{"formula": "HfN3NbZr", "sg": "No. 156", "case": "(10-10) biaxial strain, ε = +3.6%", "xc": "PET-MAD-S 1.6 (machine-learned potential)", "strain energy [meV per atom]": 32.84, "mean biaxial stress (tension positive) [GPa]": 12.40}
{"formula": "ordered Pt2Ge0.5Si0.5", "sg": "No. 26", "xc": "SevenNet-l3i5 (machine-learned potential)", "bulk elastic modulus [GPa]": 165}
{"formula": "HfNiGe2Si2", "sg": "F222", "xc": "SevenNet-0 (machine-learned potential)", "softest optical mode frequency at q = 0 (negative if unstable) [cm^-1]": -67.17}
{"formula": "TiTaNb2Co8", "sg": "R3m", "xc": "MACE-MPA-0 (machine-learned potential)", "bulk elastic modulus [GPa]": 221}
{"formula": "MgZnW2O6", "sg": "R3", "xc": "DFT-PBEsol", "softest optical mode frequency at q = 0 (negative if unstable) [cm^-1]": -224.7}
{"formula": "Sn2GeSi2", "sg": "Imm2", "xc": "DFT-r2SCAN", "longest Sn–X distance (X = first-shell neighbor) [angstrom]": 2.760}
{"formula": "Cu3LaPt2", "sg": "No. 191", "case": "-1.6% uniaxial strain parallel to [1-100]", "xc": "vdW-DF2", "electronic density of states near the Fermi level (within about 0.2 eV) [states/eV per atom]": 0.262}
{"formula": "MoP", "sg": "P-6m2", "case": "-2.4% biaxial strain in the (0001) plane, other dimensions held", "xc": "DFT (LDA)", "electronic density of states near the Fermi level (within about 0.2 eV) [states/eV per atom]": 0.328, "Fermi-surface average of vF [10⁵ m/s]": 7.143, "strain energy [meV per atom]": 27.64, "mean biaxial stress (tension positive) [GPa]": -14.11}